Simulation summary

GGA-PBE gives BaPbCrNbO6 (space group F-43m, no. 216) a largest single-site spin moment (m_max) of 2.682 Bohr magnetons.
r²SCAN gives CuCd3 (space group Pm-3m, no. 221) a compression modulus of 76 GPa.